Calculated properties

HSE06 ΔSCF on r²SCAN geometries gives Be on Ga's site next to C on O's site in β-Ga2O3 [C2/m] (charge +3, on the Ga site with 6 O at 1.94 to 2.07 Å and the O site with 4 Ga at 1.87 to 2.07 Å, atom: C with 2 O at 1.30 Å and 1 Ga at 2.07 Å, part of the defect) (remark: such values missed their lab check) a C 1s XPS chemical shift vs. interstitial C (q = +4) of -3.19 eV.
ωB97M-V//r²SCAN+rVV10 predicts that the reaction Zr* + 4 F* + 4 CH3COOH(g) → Zr(CH3COO)4(g) + 4 HF(g) at the added Zr atom (originally bonded to 6 F) on β-ZrF4(100) plus one ZrF4 formula unit (lateral cell area of 1.54 nm²) (remark: r2SCAN+rVV10 missed its lab check on which materials etch) has an energy change of the overall reaction per etched atom of 2.37 eV.
r²SCAN+rVV10 gives zinc blende AlN with Be on 18.8% of the cation sites and compensating vacancies on 6.25% of the N sites (stress-free, one quasi-random Al39Be9N45 cell) (remark: not checked against measurements) an energy relative to the wurtzite phase of 104.1 meV per formula unit.
RPBE//rev-vdW-DF2 gives Ru(Me-amd)2(CO)2 adsorbed on Ru(0001) precovered with 5.0 CH3 per nm² (1.59 nm² cell, Me-amd: N,N'-dimethylacetamidinate) (remark: the same calculation in rev-vdW-DF2 missed its lab check on clean surfaces) an adsorption energy E_ads (negative = bound) of 1.70 eV.
rev-vdW-DF2 predicts that the reaction Ir(EtCp)(CO)2* → Ir(EtCp)(CO)* + CO* on Ir(111) precovered with 5.6 NH per nm² (simulation cell of 1.61 nm² in the surface plane) (remark: this method missed its lab check on clean surfaces' barriers; the layer rearranges into a higher form than its reference, and a lower one may exist; an adsorbate's ring lies on the surface, and has nearly left its metal; the layer has a lower arrangement that the search missed; the barrier may be too high, as the path starts above the reactants' lowest state; the search may have missed a lower arrangement of the layer) has an E_TS − E_IS, with the adsorbed reactant as initial state of 1.03 eV.
HSE gives HfO2, tetragonal, S.G. P42/nmc, cation sites 12.5% Sc and 6.25% Mo (zero stress, one Hf26Sc4Mo2O64 special quasirandom structure (SQS)) (remark: not checked against measurements; the tetragonal cell is distorted, and is tetragonal only on average) a calculated E_gap (counting any defect levels) of 3.80 eV.
RPBE on r²SCAN geometries predicts that vacancy-mediated Ag diffusion in RhAl [Pm-3m] (substituting for Rh, as a complex with a vacant Rh site) (remark: not checked against measurements) has a solute–vacancy binding energy (positive = attractive) of 0.15 eV.
HISS predicts that Al at the Si site near the Si3N4-on-Al0.25Ga0.75N polar-face interfaces (2.6 Å into the amorphous Si3N4 from interface 1, the metal face, (0001), of Al0.25Ga0.75N against Si3N4, at a site bonded to 4 N, Fermi level at the VBM of Al0.25Ga0.75N, against fcc Al and Si) (remark: one site in one model; the defect moves or rebonds away from this site; a hybrid's energy for a metal is a doubtful reference; not checked against measurements) has a formation energy for a defect charge of 0 of 1.77 eV and a formation energy for a defect charge of -1 of 3.07 eV.
r²SCAN+rVV10 predicts that the ligand transfer F* + AlCl(CH3)2 → Cl* + AlF(CH3)2, which hands Cl to a top Hf atom (originally bonded to 6 F; already with 1 Cl in place of as many F) on HfF4 (100) (lateral cell area of 1.52 nm²) (remark: the saddle may be that of another motion) has a Cl-Hf separation at the saddle point (bond formed in the reaction) of 2.41 Å, an Al-F separation at the saddle point (bond formed in the reaction) of 1.77 Å, an interatomic Al-Cl distance in the activated complex (bond cleaved by the reaction) of 3.84 Å and a lower bound on the imaginary frequency of the first-order saddle point of 36 1/cm.
DD-PBE0 on r²SCAN geometries gives one W interstitial in carbon-doped oxide (SiCOH) with a methyl-to-Si ratio of 1/3 (electron chemical potential at midgap) (remark: not checked against measurements; the glass is a bond-switching model; a higher charge may be more stable; no lower charge was tried; this method may prefer other sites) a minimum-energy charge state q of 1 e.
DD-RSH-CAM predicts that Rh incorporated on the Cd sublattice in Mg3CdTe4 [P-43m] (ordered alloy) has a shortest Rh–Te bond length, q = 0 of 2.73 Å, an off-center distance of the Rh dopant, charge state 0 of 0.01 Å, a shortest Rh–Te bond length, q = -1 of 2.74 Å and an off-center distance of the Rh dopant, charge state -1 of 0.26 Å.
harmonic transition-state theory on r²SCAN+rVV10//rev-vdW-DF2 predicts that the reaction SiClCH2CHCH2* → CH2CHCH2* + SiCl* on Co/Si-terminated CoSi2(110) (remark: the same calculation in rev-vdW-DF2 missed its lab check on barriers; the surface itself rearranges) has a log10 of the forward rate constant in s⁻¹ at 200 °C of 2.1, a log10 of the forward rate constant in s⁻¹ at 300 °C of 4.1 and a log10 of the forward rate constant in s⁻¹ at 400 °C of 5.5.
LAK on r²SCAN geometries predicts that an O atom (bonded to 3 In and 1 Zn; 3.70 Å from the defect) at interstitial H (charge +1; as a hydroxyl; nearest metals In at 2.5 Å, In at 2.6 Å, Zn at 2.6 Å, In at 2.7 Å and Zn at 2.7 Å) in amorphous In-Ga-Zn oxide (In:Ga:Zn = 5:1:3) (remark: such values missed their lab check; a learned potential made the glass) has a ¹⁷O C_Q of 1.78 MHz.
RPBE//rev-vdW-DF2 predicts that the SiH4* → SiH3* + H* step on Ni-terminated δ-Ni2Si(100), indexed with b < a < c, at an Cl precoverage of 5.7 nm⁻² (simulation cell of 1.05 nm² in the surface plane) (remark: not checked against measurements) has a reaction energy E_rxn, non-interacting separate adsorbates of -0.09 eV.
HSE predicts that N on O's site next to Y on Ti's site in anatase TiO2 [I41/amd] (charge -1, spin 1/2, about C2v symmetry, nucleus: Ti with 5 O at 1.92 to 1.99 Å and 1 N at 1.97 Å, 1.97 Å from the atom with the most spin, mean of 2 alike) (remark: this charge is never the stable one) has a ⁴⁷Ti Fermi contact term a_iso of 4.81 MHz, an A_dip(⁴⁷Ti) (A∥ = A_iso + 2A_dip) of -0.32 MHz, a C_Q(⁴⁷Ti) of -9.00 MHz, an electric field gradient asymmetry parameter of 0.81, a spin density integrated over the atom's Voronoi cell of -0.022 electrons and a PAW-sphere s spin population of the atom of -0.002 electrons.
r²SCAN+rVV10 gives the band of the symmetric B-H stretch of BH2 bonded to Ge (one mode per cell) at the reacting site after the step BH3(g) → BH2* + H* (at two bonded surface atoms (bare Ge and bare Ge)) on otherwise H-saturated Ge(110) surface (lateral cell size 1.4 nm²) (remark: the product may have lower forms) a harmonic wavenumber of 2572 1/cm, a band position with Morse anharmonic correction of 2472 1/cm and a harmonic frequency ω of the deuterated analog (D for H) of 1859 1/cm.
binary-encounter-Bethe (BEB) theory on G0W0 levels//ωB97X-D3(BJ) predicts that gaseous SiF2(NHtBu) (name: (tert-butylamido)difluorosilicon) (remark: not checked against measurements) has a total cross section for ionization by electron impact at 10 eV of 0.124 Å², a total cross section for ionization by electron impact at 12 eV of 0.485 Å², a total cross section for ionization by electron impact at 15 eV of 1.69 Å², a total cross section for ionization by electron impact at 20 eV of 5.33 Å², a total cross section for ionization by electron impact at 30 eV of 11.3 Å² and a total cross section for ionization by electron impact at 50 eV of 16.6 Å².
rev-vdW-DF2//r²SCAN+rVV10 gives the removal of one surface atom as TaF5(g) on clean (100) surface of cubic TaN after uptake of 15.6 F atoms/nm² (lateral cell area of 0.77 nm²) (remark: not checked against measurements; a rebuilt layer, which a real surface needn't reach; an upper bound; r2SCAN+rVV10's magnetism here may be an artefact; the slab may be too thin; the starting surface has a lower form) an E_rem, lowest value among the sites found, any ligands sourced from the surface of 5.79 eV.
r²SCAN ΔSCF on r²SCAN+rVV10 geometries gives an N atom (bonded to 2 H and N, and to Hf of the surface; donating an H bond to O) of intact adsorbed N2H4 on aminated monoclinic HfO2(001), with 3.8 bridging NH2 and 3.8 bridging OH per nm² (coverage 0.95 per nm²) (remark: its lab check passed, but had no case like this; the surface is metastable, as it has a lower form) a N 1s core-level binding energy (CLBE, from the surface's pre-adsorption vacuum level, aligned to one measured peak) of 405.37 eV.
r²SCAN (VASP) gives Ga_Al at the ISF on the (111) plane in AlN [F-43m] (charge state 0) a Q_Bader(Ga), site nearest the fault plane of 1.6 e, a minimum Ga–N separation for the site nearest the fault plane of 1.936 Å, an off-site shift Δr(Ga) at the site closest to the fault of 0.01 Å, a QTAIM charge of Ga at a site remote from the fault of 1.6 e, a distance from Ga to its nearest N neighbor in the bulk-like region far from the fault of 1.946 Å and an off-site shift Δr(Ga) at a site remote from the fault of 0.00 Å.
HSE predicts that a Si vacancy near the interface of pseudomorphic Ge on Si(001) (2.1 Å into the Si from interface 1, at a site bonded to 4 Si) (remark: one site in one model; one charge is only metastable; the defect moves or rebonds away from this site; a nearby site is lower; this method missed its lab check) has a mass-weighted displacement ΔQ between charge states -1 and -2 of 9.1 amu^½ Å.
RPBE on rescaled r²SCAN geometries gives an unsupported Ø 1.35 nm nanowire with [010] axial orientation, made of PtSi [Pnma] (34-atom Pt17Si17 repeat unit, axial transport at 300 K) (remark: not checked against measurements) a ballistic conductance of 9.21 G₀, an area-specific ballistic conductance G_bal/A of 0.492 ×10¹⁵ S/m², a ratio of ballistic conductance per cross-sectional area to that of the bulk of 1.16 and a (σ/τ)/(σ/τ)_bulk at equal constant τ of 0.772.
LAK on r²SCAN geometries predicts that a Ga atom (bonded to 6 O; 3.65 Å from the defect) at interstitial H (charge -1; as H on metal; nearest metals Ga at 1.7 Å, In at 2.3 Å, Ga at 2.9 Å, Ga at 3.2 Å and In at 3.3 Å) in amorphous oxide of In and Ga in the atomic ratio 3:1 (remark: such values missed their lab check; a learned potential made the glass; usually not the lowest form at this charge) has a ⁷¹Ga quadrupole coupling C_Q (eQV_zz/h) of 12.6 MHz.
PBEsol on HSE06 geometries gives Co incorporated on the Al sublattice in α-Al2O3 (charge -1, spin 3/2, about C3 symmetry, nucleus: Al with 6 O at 1.89 to 1.93 Å, 2.7 Å from the atom with the most spin) (remark: the isotropic part lacks core polarization) a ²⁷Al Fermi contact coupling A_iso of 0.16 MHz and an axial part b of the aluminum-27 hyperfine interaction (A∥ = A_iso + 2b) of 0.92 MHz.